First-principles data

Task: estimate the LC-ωPBE-D3(BJ)/SMD//B3LYP-D4 result for the reaction of Si(OH)F2-OH with the H2F3⁻ ion in water that breaks the Si-O bond (3 extra explicit H2O, [etchant] = 1 M, associative pathway) (remark: this method missed its lab check).
Answer: Gibbs free energy of the product complex relative to the separated reactants at 25 °C -46.4 kJ mol⁻¹

Task: estimate the DFT (PBEsol) result for the band of the rock of CH3 bonded to Si (the highest in wavenumber of 3 such; 2 modes per cell) at the reacting site after the step O-H* + SiMe3(NEt2) → O-SiMe2(NEt2)* + CH4 on a-SiO2 with 4.1 surface OH sites per nm² (lateral cell size 1.5 nm²) (remark: not checked against measurements; one small patch, and a learned potential made the glass; the product may have lower forms).
Answer: out-of-plane IR intensity per cell 27 km/mol

Q: What does HSE06-D3(BJ)//r²SCAN+rVV10 give for the etch step (*Si)(*SiH)2Si(OH) + H2O2(g) → (*Si)(*SiH)Si(OH)2 + *SiH(OH) (H2O2 breaking the Si-Si chain bond) on Si(110) with a single hydrogen atom chemisorbed on each first-layer silicon atom (periodic slab with a lateral area of 1.25 nm²) (remark: its k-points omit Γ, so the gap may be too wide)?
A: The computed HOMO–LUMO gap of the thin slab before the step, including surface states is 2.51 eV, the pre-reaction highest occupied energy level of the slab with respect to vacuum is -5.63 eV, the energy of the lowest unoccupied state of the initial slab, referenced to vacuum is -3.12 eV, the computed band gap Eg of the thin slab after reaction (surface states included, any gas-phase product removed) is 2.49 eV, the vacuum-aligned highest occupied level of the product slab, free of gaseous products is -5.39 eV and the lowest unoccupied eigenvalue of the reacted slab, referenced to the vacuum level, with no gas-phase products present is -2.91 eV.

Task: estimate the r²SCAN+rVV10 result for the band of the O-H stretch of OH bonded to three Hf (one mode per cell) at the reacting site before the step O-H* + O-HfCl3* → (O)2HfCl2* + HCl (earlier: HfCl4 binds at O-H and loses Cl as HCl; one surface proton had also moved) on hydroxylated m-HfO2(001) surface at a bridging OH coverage of 7.6 nm⁻² (lateral cell size 1.1 nm²).
Answer: average length of the stretching bonds 0.967 Å and bond-projected interatomic force constant in Cartesian coordinates 46.6 eV/Å²

Q: What does RPBE//rev-vdW-DF2 give for the reaction N2H4* → 2 NH2* on Ir(111) precovered with 1.9 (EtCp) per nm² (simulation cell of 1.61 nm² in the surface plane) (remark: any barrier to entering the layer is left out)?
A: The apparent activation energy relative to the gas-phase reactant is -0.02 eV.

Task: estimate the HSE06 on r²SCAN geometries result for a Zn atom (bonded to 4 O; 3.76 Å from the defect) at an O vacancy (charge 0; the missing O was bonded to 1 In and 3 Zn; nearest metals Zn at 1.5 Å, Zn at 1.5 Å, In at 2.1 Å, Zn at 2.5 Å and Zn at 3.0 Å) in In-Zn-O in the amorphous phase (In:Zn at. ratio 1:3) (remark: such values missed their lab check; a learned potential made the glass; it may ionize in a larger cell).
Answer: electric quadrupole interaction constant C_Q(⁶⁷Zn) 17.8 MHz

Task: estimate the RPBE ΔSCF on r²SCAN+rVV10 geometries result for a C atom (bonded to 3 H and Al) of intact adsorbed AlMeCl2 on clean Cu(111) (adsorption density 1.14 nm⁻²) (remark: its lab check passed, but had no case like this).
Answer: EB(C 1s) (EF = 0, calibrated to one experimental line) 283.12 eV

Q: What does HISS give for the point defect N_i in monoclinic ZrO2 (P21/c) (net magnetization 1 μB (q = -2), 0 μB (q = -3)) (remark: one charge is never the lowest (negative U); the carrier changes its orbital on the way; the host also self-traps holes; from an extrapolated curve; such barriers missed their lab check, and real ones can be far lower)?
A: The classical h⁺ capture barrier (CCD curve crossing, q_initial = -3) is 0.54 eV.